Simulation summary

## rock-salt zirconium mononitride [Fm-3m, no. 225]
GGA-PBEsol results
density of states within about 0.2 eV of the Fermi energy: 0.324 states/eV per atom
average electron speed at the Fermi level: 10.42 10⁵ m/s
G_H: 157.9 GPa
E_Hill: 396.4 GPa
elastic tensor component C11: 583.4 GPa
elastic tensor component C12: 113.5 GPa
expt.: shear modulus 160 GPa, Young's modulus 510 GPa (fcc), C11 471 GPa (rock salt), C12 88 GPa (rock salt)

## lanthanum palladium germanide (LaPd2Ge2) [I4/mmm, no. 139], lattice fixed to that of LaNi2Ge2
GGA-PBE results
density of states within about 0.2 eV of the Fermi energy: 0.506 states/eV per atom

## α-diplatinum silicide, (001) in-plane biaxial strain of +0.5%
GGA-PBE results
density of states within about 0.2 eV of the Fermi energy: 0.278 states/eV per atom
average electron speed at the Fermi level: 9.531 10⁵ m/s
ΔE vs. the undeformed cell: 0.724 meV atom⁻¹
average in-plane stress (σ_xx + σ_yy)/2 (tensile > 0): 1.376 GPa

## intermetallic MnCuZnAl [P4mm, no. 99], under 12 GPa
GGA-PBE results
density of states within about 0.2 eV of the Fermi energy: 0.422 states/eV per atom
average electron speed at the Fermi level: 4.352 10⁵ m/s
spin polarisation in the vicinity of the Fermi level: -27.34 %
largest local magnetic moment (spin contribution): 2.259 μ_B